Calculated properties

Er2RhSi3(011) (space group Fddd) by r²SCAN -> surface energy 1.30 J/m²
Ra2MgMoO6 (space group Fm-3m) by HSE06 -> calculated band gap 3.49 eV
LiCaLuMg3N4 (space group P21/m) by r²SCAN -> density 4.73 g/cm³, cohesive energy 4.32 eV/atom
Zr3Ti6SbO20 (space group P2) by r²SCAN -> bulk modulus 185 GPa
Nd15Al16O48 (space group R32) by r²SCAN -> density 6.59 g/cm³, energy above competing phases 49 meV/atom, states at Fermi level 0.17 per eV per atom
TlCO3(0001) (space group R-3) by HSE06, as a correction to r2SCAN+rVV10 -> ionisation energy by HSE06 at the most stable face 6.18 eV, electron affinity by HSE06 3.20 eV
Zr9N10 (space group P63/mmc) by PBEsol -> bulk modulus 242 GPa
Li2WO4·H2O (space group Cc) by r²SCAN -> volume 12.3 Å³ per atom